DFT results

orthorhombic AuBiOTe (Cmme), under 1.5 GPa
functional: DFT (PBEsol)
mean atomic volume: 21 A^3/atom

orthorhombic HfNbSn intermetallic (Fmm2)
functional: WC
D(E) averaged from about 0.4 eV below to about 0.4 eV above EF: 0.815 states/eV per atom

monoclinic vanadium molybdenum telluride V₂MoTe₆ (C2/m), ε_[010] = -0.75%, uniaxial
functional: rVV10
remark: without LO-TO splitting
highest-frequency Γ mode without LO–TO splitting: 301 1/cm

tetragonal ordered Ba₀.₇₅Ca₀.₂₅Se (P4/mmm)
functional: DFT (PBEsol)
lowest ω_opt(Γ) (< 0 if imaginary): 38.24 1/cm
orientationally averaged electronic relative permittivity εr,∞: 5.603
n∞ (orientational average): 2.367
Δn (ne − no): 0.004

triclinic Al₂BaSe₆Si (P1), (010) plane strained biaxially by +1.2%
functional: hybrid DFT (HSE06)
distance from Ba to its farthest first-shell neighbor: 3.997 angstrom
relative change in the (010) interplanar spacing: -0.648 %

MnSn (P6/mmm)
functional: DFT-LDA
net magnetic moment μ: 1.0 Bohr magnetons per atom

orthorhombic ordered Sc₀.₅In₀.₅N (Pmma)
functional: rev-vdW-DF2
mean atomic volume: 14 A^3/atom

trigonal CoO₂Se₂Sr₂Zn (P3m1), ε_[11-20] = -1.5%, uniaxial
functional: hybrid DFT (HSE06)
remark: not the ground state
a-axis lattice constant: 4.028 angstrom
c lattice constant: 11.84 angstrom
ρ: 4.937 g/cm³
⟨dNN⟩: 2.166 angstrom
smallest first-neighbour distance of selenium: 2.482 angstrom
distance from Se to its farthest first-shell neighbor: 2.516 angstrom